Simulation summary

α-TeO2, temperature: 300, bands: hse06, carriers: holes, doping: 19 / AMSET (r2SCAN's bands fitted to HSE06's, with spin-orbit coupling) / μ_h (AMSET, 300 K) 6 cm²/Vs / hole mobility μ_h at 300 K along the second-highest-mobility axis (AMSET) 5 cm²/Vs / relative contribution of polar optical phonons to hole scattering in the pure crystal at 300 K 93 % / inverse hole lifetime due to polar phonons in the impurity-free crystal at 300 K 128.6 per ps / AMSET carrier mobility at a p-type doping level of 10¹⁹ cm⁻³ and T = 300 K 7 cm²/Vs / AMSET electrical conductivity at 300 K for a hole concentration of 10¹⁹ cm⁻³ 10 S/cm
wurtsalt ZnZrN2, temperature: 300, carriers: holes, doping: 19 / AMSET in r2SCAN with spin-orbit coupling / μ_h (AMSET, 300 K) 122 cm²/Vs / AMSET-predicted Seebeck coefficient α at n_h = 10¹⁹ cm⁻³ and T = 300 K 275 uV/K / AMSET power factor S²σ at optimal hole doping at 300 K 24.7 μW/(cm K²)
actinium gallium aluminum hydride (AcGaAlH) in P3m1, temperature: 300, bands: hse06, carriers: holes, doping: 19 / AMSET without the carriers' screening of phonons (r2SCAN's bands fitted to HSE06's, with spin-orbit coupling) / μ_h (AMSET, 300 K) 2542 cm²/Vs / hole mobility μ_h at 300 K along the second-highest-mobility axis (AMSET) 3358 cm²/Vs / relative contribution of polar optical phonons to hole scattering in the pure crystal at 300 K 86 % / inverse hole lifetime due to polar phonons in the impurity-free crystal at 300 K 4.2 per ps / AMSET carrier mobility at a p-type doping level of 10¹⁹ cm⁻³ and T = 300 K 895 cm²/Vs / AMSET electrical conductivity at 300 K for a hole concentration of 10¹⁹ cm⁻³ 1434 S/cm
RbBrCl in I4/mmm / AMSET in r2SCAN with spin-orbit coupling / μ_h (AMSET, 300 K) 1 cm²/Vs / AMSET-predicted Seebeck coefficient α at n_h = 10¹⁹ cm⁻³ and T = 300 K 462 uV/K
Li2HfN2 in P-3m1, temperature: 300, carriers: holes, doping: 19 / AMSET in r2SCAN with spin-orbit coupling / μ_h (AMSET, 300 K) 97 cm²/Vs / AMSET-predicted Seebeck coefficient α at n_h = 10¹⁹ cm⁻³ and T = 300 K 239 uV/K / AMSET power factor S²σ at optimal hole doping at 300 K 20.8 μW/(cm K²)
lithium magnesium sulfide (Li2MgS2) in P-3m1, temperature: 300, bands: hse06, carriers: holes, doping: 19 / AMSET (r2SCAN's bands fitted to HSE06's, with spin-orbit coupling) / μ_h (AMSET, 300 K) 20 cm²/Vs / hole mobility μ_h at 300 K along the second-highest-mobility axis (AMSET) 7 cm²/Vs / relative contribution of polar optical phonons to hole scattering in the pure crystal at 300 K 96 % / inverse hole lifetime due to polar phonons in the impurity-free crystal at 300 K 102.6 per ps / AMSET carrier mobility at a p-type doping level of 10¹⁹ cm⁻³ and T = 300 K 22 cm²/Vs / AMSET electrical conductivity at 300 K for a hole concentration of 10¹⁹ cm⁻³ 35 S/cm
I2 Pb2 Te1 in R-3m, temperature: 300, bands: hse06, carriers: holes, doping: 19 / AMSET (r2SCAN's bands fitted to HSE06's, with spin-orbit coupling) / μ_h (AMSET, 300 K) 54 cm²/Vs / hole mobility μ_h at 300 K along the second-highest-mobility axis (AMSET) 74 cm²/Vs / relative contribution of polar optical phonons to hole scattering in the pure crystal at 300 K 98 % / inverse hole lifetime due to polar phonons in the impurity-free crystal at 300 K 117.3 per ps / AMSET carrier mobility at a p-type doping level of 10¹⁹ cm⁻³ and T = 300 K 118 cm²/Vs / AMSET electrical conductivity at 300 K for a hole concentration of 10¹⁹ cm⁻³ 189 S/cm
InGa2AsTe3 in Cm, temperature: 300, bands: hse06, carriers: holes, doping: 19 / AMSET without the carriers' screening of phonons (r2SCAN's bands fitted to HSE06's, with spin-orbit coupling) / μ_h (AMSET, 300 K) 70 cm²/Vs / hole mobility μ_h at 300 K along the second-highest-mobility axis (AMSET) 68 cm²/Vs / relative contribution of polar optical phonons to hole scattering in the pure crystal at 300 K 93 % / inverse hole lifetime due to polar phonons in the impurity-free crystal at 300 K 35.9 per ps / AMSET carrier mobility at a p-type doping level of 10¹⁹ cm⁻³ and T = 300 K 46 cm²/Vs / AMSET electrical conductivity at 300 K for a hole concentration of 10¹⁹ cm⁻³ 74 S/cm
Rb2Sn2O3 in R-3m / AMSET in r2SCAN with spin-orbit coupling / μ_h (AMSET, 300 K) 69 cm²/Vs / AMSET power factor S²σ at optimal hole doping at 300 K 3.7 μW/(cm K²) / AMSET-predicted Seebeck coefficient α at n_h = 10¹⁹ cm⁻³ and T = 300 K 143 uV/K
Au2BrCl in Cmm2, temperature: 300, carriers: holes, doping: 19 / AMSET in r2SCAN with spin-orbit coupling / μ_h (AMSET, 300 K) 57 cm²/Vs / AMSET-predicted Seebeck coefficient α at n_h = 10¹⁹ cm⁻³ and T = 300 K 289 uV/K
Bi1 O2 S1 Sm1 in P3m1, temperature: 300, carriers: holes, doping: 19 / AMSET in r2SCAN with spin-orbit coupling / μ_h (AMSET, 300 K) 30 cm²/Vs / AMSET-predicted Seebeck coefficient α at n_h = 10¹⁹ cm⁻³ and T = 300 K 258 uV/K / AMSET power factor S²σ at optimal hole doping at 300 K 13.4 μW/(cm K²)
potassium silver chloride (KAgCl2) in P4/mmm, temperature: 300, carriers: holes, doping: 19 / AMSET in r2SCAN with spin-orbit coupling / μ_h (AMSET, 300 K) 9 cm²/Vs / AMSET-predicted Seebeck coefficient α at n_h = 10¹⁹ cm⁻³ and T = 300 K 352 uV/K / AMSET power factor S²σ at optimal hole doping at 300 K 10.5 μW/(cm K²)